- bare (111)-oriented iridium surface, C atom (bonded to H and 2 C, and to 2 Ir of the surface; C-C 1.47 to 1.51 Å, C-surface Ir 2.21 to 2.54 Å) of intact adsorbed CoCp2, adsorbate coverage of 0.98 per nm²: r²SCAN ΔSCF on r²SCAN+rVV10 geometries (remark: not checked against measurements; partly dissociated, with a bond stretched by over 18%) work-function-corrected C 1s binding energy shift vs. C with 4 bonded H neighbours in CH4 vapour (Φ of the adsorbate-free surface added) -1.04 eV, initial-state C 1s CLS vs C bonded to 4 H in CH4(g), after adding Φ of the adsorbate-free surface 3.35 eV, final-state (FS) term of the C 1s CLS (ref. C bound to 4 H in CH4 gas, adsorbate-free surface WF added) -4.39 eV
- (2×2)-O/Ru(0001) (0.25 ML, hcp hollow), C atom (bonded to 3 H and Si; C-Si 1.86 Å; one of 4 alike) of intact adsorbed SiMe3(NHSiMe3), adsorbate coverage of 0.99 per nm²: PBEsol ΔSCF on r²SCAN+rVV10 geometries (remark: not checked against measurements; the hole is probably overscreened in this small cell) core-level C 1s binding-energy shift (relative to C bonded to 3 H and Si in gaseous SiMe3(NHSiMe3), after adding the adsorbate-free surface's work function) -0.16 eV